Simulation summary

Q: What does HSE06 ΔSCF on r²SCAN+rVV10 geometries give for an O atom (in a molecule with no bond to the surface; bonded to C; one of 3 alike) of intact adsorbed tricarbonyl(2,3-dimethylbutadiene)ruthenium on hydroxyl-terminated α-Al2O3(0001) at a bridging OH coverage of 15.3 nm⁻² (0.73 nm⁻² coverage) (remark: its lab check passed, but had no case like this)?
A: The BE(O 1s) relative to E_vac of the surface prior to adsorption (single-line experimental calibration) is 538.07 eV and the XPS chemical shift of O 1s from the substrate component is 3.92 eV.

Task: estimate the HSE06 ΔSCF on r²SCAN+rVV10 geometries result for a surface In atom (bonded to 3 As, and to N of the adsorbate; 0.4 Å below the adsorbate-free surface's top heavy atom) beside intact adsorbed SiMe2(NMe2)2 on bare In0.5Ga0.5As(110) (coverage 0.69 per nm²) (remark: its lab check passed, but had no case like this; the alloy is an ordered stand-in; its calibration, in a metal, may not carry over).
Answer: BE(In 3d5/2) relative to E_vac of the surface prior to adsorption (single-line experimental calibration) 449.12 eV

Task: estimate the PBEsol ΔSCF on r²SCAN+rVV10 geometries result for a Ti atom (in I3Ti; bonded to 3 I, and to 4 Mo of the surface) of reacted TiI4 (split into I3Ti (on Mo) and I (on Mo)) on bare Mo(110) (coverage 0.89 per nm²) (remark: not checked against measurements; other products may be lower; less sure for a transition metal in a compound).
Answer: core-level Ti 2p3/2 binding-energy shift (relative to Ti bonded to 4 I in gaseous titanium tetraiodide, after adding the adsorbate-free surface's work function) -4.33 eV

Q: What does r²SCAN ΔSCF on r²SCAN+rVV10 geometries give for a Cl atom (bonded to N of the surface) of reacted Cl2 (split into Cl (on N) and Cl (on Ga)) on clean GaN(10-10) slab (1.01 nm⁻² coverage) (remark: not checked against measurements; other products may be lower)?
A: The initial-state Cl 2p3/2 CLS vs Cl bonded to Cl in Cl2(g) is -0.23 eV.

Task: estimate the r²SCAN with HSE06 band edges result for the point defect K_B in Al7BN8 (space group Cm, no. 8) (alloy with ordered site occupancies, growth conditions best suited to forming the defect, μ_K − μ_K(elemental) = 0 eV, μ_B − μ_B(elemental) = -1.72 eV) (remark: not converged with the cell's size; the host itself is unstable; the chemical potentials are unsure; not checked against measurements).
Answer: formation energy E_f of the defect with charge -2 for a Fermi level at the top of the valence band 6.68 eV and defect formation enthalpy with the Fermi energy at midgap 1.59 eV

Q: What does r²SCAN-D4/SMD//B3LYP-D4 give for water attack on cluster-modeled ZnSe (Zn(OH)(H2O)2-SeH) with Zn-Se bond rupture in aqueous solution (+3 explicit H2O, pure H2O, hydrolysis) (remark: this method missed its lab check; includes the metal's uptake of water; the metal may hold too few waters)?
A: The free energy of the pre-reaction complex with respect to the isolated reactants at 25 °C is -19.4 kJ mol⁻¹, the ΔG(separated reactants → TS) at 25 °C for Zn–Se rupture is 31.8 kJ mol⁻¹ and the Gibbs free energy change from the separated reactants to the product complex at 25 °C is 26.4 kJ mol⁻¹.

Task: estimate the r²SCAN+rVV10 result for the band of the bend of OH bonded to two Hf (the higher in wavenumber of 2 such; 2 modes per cell) at the reacting site before the step O-H* + SiCl4 → O-SiCl3* + HCl on hydroxylated m-HfO2(-111) surface (OH coverage: 2.3 nm⁻² terminal, 2.3 nm⁻² bridging) (A_cell = 1.3 nm²) (remark: such values missed their lab check in r2SCAN+rVV10).
Answer: lowest harmonic normal-mode frequency within the band 1081 cm⁻¹ and harmonic vibrational frequency of the band's highest mode 1089 cm⁻¹

Task: estimate the ωB97X-D3(BJ) result for the vapor-phase conversion of CoCl2 and SiCl3 into CoCl and SiCl4 by an abstraction mechanism.
Answer: length of the reacting Co–Cl bond in the first reactant 2.09 angstrom, Mayer bond index for the Co-Cl bond that reacts in the first reactant 1.13 and Hirshfeld charge of Co in the first reactant 0.44 e